Computed values

Hf3Ti2W3C4 [P3m1], neutral C interstitial, 48-atom cell, from the pure elements
functional: optPBE-vdW
remark: doubtful: it includes the strain energy of another functional's geometry
ΔE$_{f}$: -2.4 eV

VRh2Ga [I4/mmm], neutral V vacancy, 32-atom cell, from the pure elements
functional: r2SCAN
ΔE$_{f}$: 1.7 eV

Sc$_{3}$Ga [Pm-3m], neutral interstitial O, Sc-rich limit, 32-atom supercell
functional: GAM
remark: doubtful: it includes the strain energy of another functional's geometry
ΔE$_{f}$: -5.3 eV

TlCuZrSe$_{3}$ [Cmcm], neutral Zr self-interstitial, 36-atom supercell, elemental reference states
functional: PET-OMat-S (machine-learned potential)
ΔE$_{f}$: 0.8 eV

LuPd$_{2}$Si$_{2}$ [I4/mmm], neutral Si vacancy, 25-atom supercell, elemental reference states
functional: r2SCAN+SOC
ΔE$_{f}$: 2.1 eV

InGa$_{5}$As$_{3}$Sb$_{3}$ [Pmm2], neutral As vacancy (site 3 of 3), 24-atom supercell, elemental reference states
functional: HSE06
remark: doubtful: it includes the strain energy of another functional's geometry
ΔE$_{f}$: 3.3 eV

V$_{3}$Pt$_{4}$Ni [Pmmm], neutral Pt vacancy (next to 4 Pt and 8 V), 32-atom supercell, elemental reference states
functional: MACE-MPA-0 (machine-learned potential)
ΔE$_{f}$: 2.7 eV

Hf$_{5}$In$_{3}$ [Cmmm], neutral Hf vacancy (site 3 of 3), Hf-rich limit, 32-atom supercell
functional: HSE06
remark: doubtful: it includes the strain energy of another functional's geometry
ΔE$_{f}$: 1.8 eV

In$_{2}$GaPAs$_{2}$ [P1], neutral Ga-on-In antisite (site 2 of 3), 36-atom supercell, elemental reference states
functional: LDA
remark: doubtful: it includes the strain energy of another functional's geometry
ΔE$_{f}$: 0.0 eV

Sc$_{3}$In$_{2}$AlN$_{6}$ [P2/m], neutral In vacancy, 24-atom supercell, elemental reference states
functional: BEEF-vdW
remark: doubtful: it includes the strain energy of another functional's geometry
ΔE$_{f}$: 3.5 eV

CaMg$_{2}$Au$_{2}$ [P4/mmm], neutral Mg vacancy, 30-atom supercell, elemental reference states
functional: HSE06
remark: doubtful: it includes the strain energy of another functional's geometry
ΔE$_{f}$: 0.6 eV

LaPdIn [P31m], neutral Pd-on-La antisite, 27-atom supercell, elemental reference states
functional: r2SCAN+SOC
remark: doubtful: it includes the strain energy of another functional's geometry
ΔE$_{f}$: 2.2 eV